With vdW-DF-C09, we obtain for neutral Ni_Ti in cubic ordered Hf0.25Ti0.75NiSi in P-43m (24-atom cell) (remark: doubtful: the moment doesn't fit the electron count, so bands are partly filled on this k-mesh) a total magnetization of the cell of 3.37 μ_B and a max. atomic spin moment ms of 1.004 μ_B.